Calculated properties

- gas-phase ion-pair formation e⁻ + CoCp(PMe3) → CoCp⁻ + PMe3⁺ + e⁻: PBE0-D3(BJ)//ωB97X-D3(BJ) (remark: not checked against measurements; a structure keeps a stray imaginary mode) 0 K thermochemical limit for the reaction 8.79 eV
- gas-phase EI fragmentation pathway BCl2(NC4H8) + e⁻ → [BCl2]⁺ + NC4H8 + 2e⁻, ligand: pyrrolidino: CCSD(T)//ωB97X-D3(BJ) (remark: not checked against measurements) 0 K thermochemical limit for the reaction 12.78 eV
- gas-phase dissociative electron attachment e⁻ + Y(iPr-fmd)3 → Y(iPr-fmd)2 + iPr-fmd⁻, iPr-fmd: N,N'-diisopropylformamidinato: r2SCAN-D4//ωB97X-D3(BJ) (remark: not checked against measurements) 0 K thermochemical limit for the reaction 3.10 eV
- gas-phase ion-pair formation e⁻ + InCl(NMe2)2 → InCl(NMe2)⁻ + NMe2⁺ (rearranged) + e⁻: B2GP-PLYP-D3(BJ)//ωB97X-D3(BJ) (remark: not checked against measurements) 0 K thermochemical limit for the reaction 5.42 eV
- gas-phase dissociative electron attachment e⁻ + AlBr3(PMe3) → AlBr3⁻ + PMe3: CCSD(T)//ωB97X-D3(BJ) (remark: not checked against measurements) 0 K thermochemical limit for the reaction 0.06 eV
- gas-phase dissociative electron attachment e⁻ + MoCpBr2 → MoBr2⁻ + Cp: CCSD(T)//ωB97X-D3(BJ) (remark: not checked against measurements) 0 K thermochemical limit for the reaction 1.34 eV
- gas-phase ion-pair formation e⁻ + MgCp(OtBu) → MgCp⁺ + OtBu⁻ + e⁻: PBE0-D3(BJ)//ωB97X-D3(BJ) (remark: not checked against measurements) 0 K thermochemical limit for the reaction 8.86 eV
- gas-phase dissociative ionization e⁻ + InF3(NHMe2) → InF3⁺ + HNMe2 + 2 e⁻: CCSD(T)//ωB97X-D3(BJ) (remark: not checked against measurements) 0 K thermochemical limit for the reaction 14.96 eV
- gas-phase dissociative ionization e⁻ + W(CO)5(thf) → W(CO)4(thf)⁺ + CO + 2 e⁻, thf: tetrahydrofuran: ωB97M-V//ωB97X-D3(BJ) (remark: not checked against measurements; far from the other functionals) 0 K thermochemical limit for the reaction 8.33 eV
- the gas-phase dissociative ionization e⁻ + GaMe2(NMe3) → GaMe(NMe3)⁺ + CH3 + 2 e⁻: CCSD(T)//ωB97X-D3(BJ) (remark: not checked against measurements) 0 K thermochemical limit for the reaction 8.11 eV
- gas-phase dissociative ionization of the ScCl3–tetrahydrofuran complex to ScCl3⁺, free neutral THF and 2 electrons, thf: tetrahydrofuran: B2GP-PLYP-D3(BJ)//ωB97X-D3(BJ) (remark: not checked against measurements) 0 K thermochemical limit for the reaction 12.73 eV
- gas-phase ion-pair formation e⁻ + MgCp(iPr) → Mg(iPr)⁺ + Cp⁻ + e⁻: CCSD(T)//ωB97X-D3(BJ) (remark: not checked against measurements) 0 K thermochemical limit for the reaction 8.13 eV